Computed values

Sb2Se2Te [No. 166] was studied in TASK, where its calculated band gap equals 0.78 eV.